DFT results

Q: What does DFT (PBEsol) give for orthorhombic strontium niobium oxide SrNbO3 [Imma, #74]?
A: The N(E) within ~0.4 eV of E_F is 0.255 states/eV per atom.

Task: estimate the r2SCAN meta-GGA result for orthorhombic hafnium tungsten titanium oxide HfW2TiO8 [Imm2, #44] (at the lattice parameters of HfZr2TiO8).
Answer: N(E) within ~0.4 eV of E_F 0.346 states/eV per atom and spin polarization near the Fermi level 4.51 %

Task: estimate the HSE06 hybrid DFT result for CdSn2Te2Se [C2].
Answer: N(E) within ~0.4 eV of E_F 0.090 states/eV per atom

Q: What does TM give for tetragonal NiPt2Fe intermetallic [P4/mmm, #123]?
A: The N(E) within ~0.4 eV of E_F is 0.826 states/eV per atom, the spin polarization near the Fermi level is -55.91 % and the largest local spin magnetic moment μ_spin is 3.228 μB.

Task: estimate the HISS result for trigonal Hf2TiPt9 intermetallic [P-3m1, #164].
Answer: N(E) within ~0.4 eV of E_F 0.241 states/eV per atom

Q: What does HSE06 hybrid DFT give for La4Y4BiSb3 [I4mm]?
A: The N(E) within ~0.4 eV of E_F is 0.656 states/eV per atom and the alloy formation enthalpy from the P4/nmm parent compounds LaYBi and LaYSb is 1.184 meV per atom.

Q: What does MS1 give for CaCoAuGe2 [F222]?
A: The N(E) within ~0.4 eV of E_F is 0.384 states/eV per atom, the spin polarization near the Fermi level is -0.58 % and the largest local spin magnetic moment μ_spin is 1.597 μB.

Q: What does AM05 give for MoPt4 [I4/m]?
A: The N(E) within ~0.4 eV of E_F is 0.912 states/eV per atom.

Q: What does HSE06 hybrid DFT give for trigonal Ga2Al4N5P [P3m1, #156] (+2.25% (11-20) biaxial strain)?
A: The N(E) within ~0.4 eV of E_F is 0.034 states/eV per atom, the E(ε) − E(0) is 12.81 meV per atom and the mean biaxial stress (tension positive) is 7.606 GPa.

Task: estimate the optPBE-vdW result for trigonal HgB2Si8N8 [P-3m1, #164].
Answer: N(E) within ~0.4 eV of E_F 0.466 states/eV per atom

Task: estimate the HSE06 hybrid DFT result for orthorhombic strontium copper oxide SrCu2O3 [Pmmn, #59].
Answer: N(E) within ~0.4 eV of E_F 0.224 states/eV per atom

Task: estimate the HSEsol result for B2 cobalt aluminide.
Answer: N(E) within ~0.4 eV of E_F 0.239 states/eV per atom

Task: estimate the rVV10 result for triclinic NTe2O [P-1, #2].
Answer: N(E) within ~0.4 eV of E_F 0.247 states/eV per atom, Voigt–Reuss–Hill shear modulus 14.24 GPa, Young's modulus E in the Hill approximation 37.06 GPa and Poisson's ratio ν_H in the Hill approximation 0.301

Task: estimate the r2SCAN-L result for CsCl-type MgAg.
Answer: N(E) within ~0.4 eV of E_F 0.300 states/eV per atom

Task: estimate the PBEsol+D3 result for tetragonal silver copper gold phosphide Ag4CuAu3P4 [I-42m, #121].
Answer: N(E) within ~0.4 eV of E_F 0.370 states/eV per atom

Task: estimate the HSE06 hybrid DFT result for monoclinic GaAl6N3As4 [C2/m, #12].
Answer: N(E) within ~0.4 eV of E_F 0.136 states/eV per atom